Computed values

DFT (r2SCAN) run on CuPt2Fe (I4/mmm) finished: magnetic moment = 1.01 μ_B/atom
r2SCANh run on SnZn7Mg40N32 (Imm2) finished: magnetic moment = 0.00 μ_B/atom